Simulation summary

[PBEsol on HSE06 geometries] baddeleyite-type hafnia, Zr–N complex (Zr(Hf)–Nᵢ), charge +2, spin 1/2, about C1 symmetry, nucleus: O with 1 N at 1.36 Å and 3 Hf at 2.24 to 2.43 Å, 1.36 Å from the atom with the most spin: ¹⁷O hyperfine coupling (A_xx + A_yy + A_zz)/3 = -6.50 MHz, electron–nuclear dipolar coupling constant T for ¹⁷O (A∥ = A_iso + 2T) = -22.1 MHz, ¹⁷O NQCC = -11.0 MHz, spin density integrated over the atom's Voronoi cell = 0.124 electrons